N on Si's site with added H near the interface of nitrided SiO2 on 4H-SiC(11-20) (2.3 Å into the 4H-SiC from interface 1) was studied in HSE06 hybrid DFT (remark: one site in one model; the passivant doesn't stay bonded at the defect; its depth differs with its charge), where its net spin moment (charge state +2) equals 0.00 μB.

Within rev-vdW-DF2//r²SCAN+rVV10, the removal of one surface atom as HfBr4(g) on restructured bare (001) surface of monoclinic HfO<sub>2</sub> following uptake of 8.5 HBr per nm² (1.05 nm² slab cell) (remark: not checked against measurements; a rebuilt layer, which a real surface needn't reach; an upper bound) is found to have a removal energy (at the easiest site found, with any ligands taken from the surface) of 2.26 eV.

A Ta atom (bonded to 5 C at 2.15 to 2.29 Å; 2.4 Å from the defect's centre; 4.4 Å into the electrode from the electrode's outer plane) at a C vacancy (4.4 Å into the electrode from the electrode's outer plane) in a stack of monoclinic HfO2(001) between TaC(001) electrodes was studied in PBEsol ΔSCF on r²SCAN geometries (remark: atoms' shifts narrowly missed their lab check; one small model of the interface; the stack has a lower, rebuilt form), where its core-level Ta 4f binding-energy shift (relative to the same atom without the defect) equals -0.20 eV, its initial-state part of the Ta 4f shift (relative to the same atom without the defect) equals -0.20 eV and its final-state (screening) part of the Ta 4f shift (relative to the same atom without the defect) equals 0.00 eV.

B at the coincidence interface of Cu(111) with Ta-terminated trigonal Ta2N(0001) (one solute atom per 0.72 nm², matched at 13:9 surface cells, rotated by 13.9°, Ta2N strained by -1.2% and -1.2%) was studied in DFT (PBEsol) (remark: the same calculation in r2SCAN missed its lab check; an idealized interface, with no sites tried inside the Ta2N; the conductor would break within itself first), where its Rice-Wang change in the work of separation per solute atom (negative if embrittling) (solute on the Ta2N fracture surface) equals 0.26 eV.

ZrSi2 (Cmcm) (C49 structure, axes c < a < b, in shear on (010) along [100], other stresses relaxed) was studied in r2SCAN meta-GGA, where its distance between the Zr-Si neighbours that the load stretches most (at 17.5% shear strain) equals 3.129 Å, its distance between the Zr-Si neighbours that the load stretches most (at 18.6% shear strain) equals 3.187 Å, its distance between the Zr-Si neighbours that the load stretches most (at 19.2% shear strain) equals 3.223 Å, its distance between the Zr-Si neighbours that the load stretches most (at 19.7% shear strain) equals 3.277 Å, its distance between the Zr-Si neighbours that the load stretches most (at 20.1% shear strain) equals 3.323 Å and its distance between the Zr-Si neighbours that the load stretches most (at 21% shear strain) equals 3.421 Å.

Within r²SCAN+rVV10, cation-codoped polar orthorhombic Hf<sub>0.5</sub>Zr<sub>0.5</sub>O<sub>2</sub> containing Mg (6.25% of cation sites) and W (6.25% of cation sites) (zero stress, single Hf<sub>14</sub>Zr<sub>14</sub>Mg<sub>2</sub>W<sub>2</sub>O<sub>64</sub> SQS, homogeneous polarization switching via the tetragonal phase) (remark: the tetragonal structure is distorted) is found to have a volume per cation site (at the transition state) of 33.49 Å³ and a calculated band gap (at the transition state) of 3.17 eV.

gaseous Co(allyl) (name: (allyl)cobalt) was studied in binary-encounter-Bethe (BEB) theory on G0W0 levels//ωB97X-D3(BJ) (remark: not checked against measurements), where its total electron-impact ionization cross section at 8 eV equals 0.242 Å², its total electron-impact ionization cross section at 10 eV equals 0.930 Å², its total electron-impact ionization cross section at 12 eV equals 1.77 Å², its total electron-impact ionization cross section at 15 eV equals 3.38 Å², its total electron-impact ionization cross section at 20 eV equals 6.08 Å² and its total electron-impact ionization cross section at 30 eV equals 9.83 Å².

Within HSE06 on r²SCAN geometries, a Ga atom (bonded to 4 O; to 5 O without the defect; 2.64 Å from the defect) at interstitial H (charge +1; as a hydroxyl; nearest metals Ga at 2.4 Å, Ga at 2.6 Å, In at 2.8 Å, In at 3.1 Å and Zn at 3.3 Å) in underdense amorphous InGaZnO<sub>4</sub> of density 5.24 g/cm³ (remark: such values missed their lab check; a learned potential made the glass; includes a lasting rearrangement of the glass) is found to have a quadrupole coupling C_Q of ⁷¹Ga of 20.7 MHz.

Within r2SCAN meta-GGA, a Ga atom (with a share of the trapped electrons; neighbours O at 1.92, 1.92 and 1.99 Å; nearest metal In at 2.72 Å; 2.61 Å from the defect) at interstitial H (charge -1; as a hydroxyl; nearest metals Ga at 2.3 Å, Ga at 2.4 Å, In at 2.5 Å, Ga at 2.6 Å and In at 2.9 Å) in In-Ga-Zn oxide (amorphous, 1:2:1 metal atomic ratio) (remark: not checked against measurements; a learned potential made the glass; metals trap two of the electrons, and in HSE06 such forms are almost never as stable as charge +1; includes a lasting rearrangement of the glass; without the cell's charged background, about 0.2 eV higher per unit of positive charge; with the core hole its sign may differ) is found to have an initial-state Ga 1s binding-energy shift (relative to its element's mean in the defect-free film) of 0.56 eV and an initial-state Ga 1s binding-energy shift (relative to the same atom without the defect) of 0.42 eV.

A vacancy of Al next to interstitial H in zinc-blende AlAs (F-43m) (charge -2, atom: Al with 4 As at 2.41 to 2.49 Å, 3.9 Å from the defect) was studied in HSE06 ΔSCF on r²SCAN geometries (remark: such values missed their lab check, which had only other elements; one k-point can split like atoms by about 0.3 eV), where its core-level Al 2p binding-energy shift (relative to the perfect crystal) equals -0.79 eV.

Within LC-ωPBE, a •N=Si2 center near the interface of Si<sub>2</sub>N<sub>2</sub>O on Si(001) (4.7 Å into the amorphous Si2N2O from interface 2, total charge 0, reaction: N• + H2 → N-H + H) (remark: one path at one site in one model; not checked against measurements) is found to have a reaction energy from separated reactants to separated products of -0.69 eV.

An O atom (bonded to 3 In and 1 Zn; 2.69 Å from the defect) at two interstitial H from a split H2 (charge 0; as one H on metal and a hydroxyl; the metals nearest to either H are In at 1.8 Å, Zn at 2.3 Å, Zn at 2.4 Å, In at 2.8 Å and In at 2.8 Å) in a-In-Zn-O (cation ratio In:Zn = 5:1) was studied in r2SCAN meta-GGA (remark: such values missed their lab check; a learned potential made the glass; the sign means little, as η is near 1), where its quadrupole coupling C_Q of ¹⁷O equals -2.49 MHz and its field-gradient asymmetry η equals 0.91.